DFT results

## near-interface oxygen vacancy in a-La2O3/a-HfO2, d = 0.4 Å from interface 2 into a-HfO2, first shell 3 Hf / 1 La
HISS results
remark: one site in one model; shallow levels aren't counted; a lower structure may be missing
stable charge state q at EF = EV (amorphous La2O3): 2 e
stable charge state at the CBM of amorphous La2O3: -2 e

## near-interface oxygen vacancy in a-La2O3/a-SiO2, 4-coordinated site (all La) in amorphous La2O3, 4.9 Å away from interface 2
TASK results
remark: one site in one model; shallow levels aren't counted; the defect moves or rebonds away from this site; a lower structure may be missing
stable charge state q at EF = EV (amorphous La2O3): 2 e
stable charge state at the CBM of amorphous La2O3: 0.00 e